Computed values

According to RPBE-D3//r2SCAN+rVV10, atomic F adsorbed on Ge(100)-(2×1), with one Cl on each dimer atom (coverage 0.78 per nm²) (remark: not checked against measurements; a bond of the surface opens) has an adsorption energy (negative if bound) of -3.14 eV and an adsorption energy (against half a free F2 molecule) of -2.16 eV. At the r2SCAN+rVV10 level, the reaction O-Zr(NEtMe)3* + H2O → O-Zr(NEtMe)2(OH)* + HNEtMe (co-reactant's ligand exchange; following O-H* + Zr(NEtMe)4 → O-Zr(NEtMe)3* + HNEtMe; the grafted Zr is bonded to one O and one OH of the surface) on amorphous InGaZnO4 with 6.9 OH per nm² (1.16 nm² cell) (remark: one patch of a glass that a learned potential made) shows a Bader charge of the reacting Zr atom at the transition state of 2.55 e and a Bader charge of the reacting N atom at the transition state of -1.22 e. At the r²SCAN level, AlB2-type NbB₂ (P6/mmm) (remark: not checked against measurements) shows a share of the projected density of states at the Fermi level (Nb p orbitals) of 1 %, a share of the projected density of states at the Fermi level (Nb d orbitals) of 74 %, a share of the projected density of states at the Fermi level (B s orbitals) of 1 % and a share of the projected density of states at the Fermi level (B p orbitals) of 24 %. According to ωB97X-D3(BJ), gaseous PH2(OiPr) (name: isopropoxyphosphine) has a Hirshfeld charge on the P atom of 0.13 e, a Hirshfeld charge on each lone H on the central P of -0.03 e and a Hirshfeld charge on the isopropoxo ligand of -0.08 e. At the DD-PBE0 on HSE06 geometries level, the Fe_{Ga}–Vac_{Ga} complex in GaN (charge -3, spin 5/2, about C1 symmetry, nucleus: Ga with 4 N at 1.93 to 1.96 Å, 3.18 Å from the atom with the most spin) (remark: the isotropic part lacks core polarization) shows an isotropic ⁶⁹Ga hyperfine coupling a of 6.37 MHz and an axial ⁶⁹Ga hyperfine coupling b (A∥ = a + 2b) of 0.89 MHz. According to B2GP-PLYP-D3(BJ)//ωB97X-D3(BJ), gaseous Co(SiCl3)(CO)4 (name: tetracarbonyl(trichlorosilyl)cobalt) (remark: not checked against measurements; the double hybrid and the other functionals disagree; spin-contaminated) has an adiabatic ionization energy of 10.06 eV, a vertical electron affinity of -0.77 eV, an adiabatic electron affinity of 0.12 eV and an anion vertical detachment energy of 1.68 eV. According to transition-state theory on HSE06-D3(BJ)//r2SCAN+rVV10, the reaction O-H* + HfI4 → O-HfI3* + HI on a-MoO₃ surface (4.1 OH nm⁻²) representing the native oxide of molybdenum (10 Pa gas pressure, 1.46 nm² cell) (remark: r2SCAN+rVV10 missed its lab check on sticking probabilities; includes a rearrangement of the surface; one patch of a glass that a learned potential made) has a Arrhenius activation energy of the reaction from the adsorbed state (250 °C) of 0.38 eV and a log10 of the rate constant of the reaction from the adsorbed state in s⁻¹ (250 °C) of 9.9. According to r2SCAN+rVV10, the reaction O-[C4H12NSi]* + MoO2Br2 → O-MoOBr2(O[C4H12NSi])* at a full inhibitor layer of bis(dimethylamino)dimethylsilane (bound by SiMe2(NMe2)2 + H* → SiC4H12N* + C2H7N; 2.1 per nm²), less one molecule per cell, on amorphous SiO₂ surface with an OH density of 4.1 nm⁻² (1.45 nm² of surface per supercell) (remark: not checked against measurements; one patch of a glass that a learned potential made; the reference layer relaxed to a lower form; the slab has a lower form) has a reaction energy (from the separated reactants to the adsorbed products) of -0.60 eV. At the DD-r2SCAN level, the O_{C}–Vac_{Si} complex in 4H-SiC (on a hexagonal C lattice site and a quasi-cubic Si lattice site, total spin moment 2 μB in the 0 charge state and 1 μB in the -1 charge state) shows a mass-weighted displacement ΔQ between the charge states (0/-1) of 0.72 amu^½ Å and a largest displacement of an atom between the charge states (0/-1) of 0.06 Å. According to HSE06, Si_{N} in AlN (charge 0, spin 1/2, about C1 symmetry, nucleus: Al with 3 N at 1.88 to 1.89 Å and 1 Si at 2.25 Å, 2.25 Å from the atom with the most spin) (remark: the isotropic part lacks core polarization) has a principal ²⁷Al hyperfine value (smallest in size) of -13.8 MHz, a principal ²⁷Al hyperfine value (middle in size) of -14.8 MHz and a principal ²⁷Al hyperfine value (largest in size) of -15.5 MHz. According to harmonic transition-state theory on rev-vdW-DF2, the reaction Ti(CH3CH(CH3)O)2(NH3)* → Ti(CH3CH(CH3)O)(NH3)* + CH3CH(CH3)O* on N/Ti-terminated TiN(100) (remark: this method missed its lab check on barriers) has a log10 of the forward rate constant in s⁻¹ (200 °C) of -3.3, a log10 of the forward rate constant in s⁻¹ (300 °C) of -0.6, a log10 of the forward rate constant in s⁻¹ (400 °C) of 1.3 and a log10 of the backward rate constant in s⁻¹ (300 °C, per site at unit coverages) of 11.3. According to r2SCAN+rVV10, Hf₀.₅Zr₀.₅O₂ (polar orthorhombic, Pca2_1) co-doped with La on 6.25% and Al on 6.25% of cation sites, with charge-compensating vacancies on 3.12% of the O sublattice (cell and ions relaxed to zero stress, single Hf₁₄Zr₁₄La₂Al₂O₆₂ SQS cell) (remark: the polar phase is strongly distorted) has an effective coordination number of Al of 4.8, a mean bond length of Al of 1.887 Å, an effective coordination number of O of 3.1 and a mean bond length of O of 2.114 Å. At the rev-vdW-DF2 on r2SCAN+rVV10 geometries level, the reaction Si-N + H2S → Si-SH + H-N of one molecule with one Si-N bond in hydrogenated amorphous silicon carbon nitride (SiCN:H) with 39 at.% H (model composition Si₃₆N₂₂C₂₈H₅₄) (one scissile bond of 1.77 Å, selected for a low-energy TS, Si under attack linked to 2 N and 2 C, leaving-group N linked to 1 H and 2 Si at 116° and 118° to the scissile bond) (remark: barely checked against measurements; the glass is a bond-switching model; probably about 0.2 eV too low, to judge by coupled cluster on molecules; the highest of 2 saddles; the attacked bond doesn't fully break; a higher saddle may lie on the way) shows a transition-state energy (relative to the free gas and the empty glass) of 0.11 eV and an activation barrier (from the molecule's lowest state beside the bond) of 0.54 eV. According to r2SCAN+rVV10, Hf₀.₅Zr₀.₅O₂ (polar orthorhombic Pca2₁) doped with Be on 3.12% of the cation sublattice and charge-balanced by vacancies on 1.56% of O sites ((111) film, biaxial strain ε = 0%, one quasi-random cation arrangement in a Zr₁₆Hf₁₅BeO₆₃ cell) has an effective coordination number of Be of 3.0, a mean bond length of Be of 1.565 Å, an effective coordination number of Hf of 6.7, a mean bond length of Hf of 2.128 Å, an effective coordination number of Zr of 6.6 and a mean bond length of Zr of 2.142 Å. At the ωB97M-V/SMD//B3LYP-D4 level, the intermediate in the aqueous cleavage of the Zn-O bond of Zn(OH)(H2O)2-OIn(OH)2(H2O) (a cluster model of an oxide of In, Ga, Zn or Sn, such as IGZO or ITO) by HF (3 further explicit waters, etchant at 1 mol/L, a path on which the metal first binds the new group; at this point: with the bond whole and a new group other than water on the metal) shows a Zn-O Wiberg bond order (bond to the leaving group) of 0.15, an intrinsic atomic orbital charge on the central Zn of 1.57 e, an intrinsic atomic orbital charge on the leaving O of -1.03 e and a Zn-F Wiberg bond order (new bond) of 0.18. At the r2SCAN+rVV10//rev-vdW-DF2 level, scission of Al(CH₃)₃Br* into Al(CH₃)₃* and Br* on γ-TiAl(110) terminated by Al (remark: the same calculation in rev-vdW-DF2 missed its lab check; only an estimate, as no saddle converged; the slab's lower magnetic state isn't used) shows an activation barrier from the adsorbed reactant of 0.45 eV.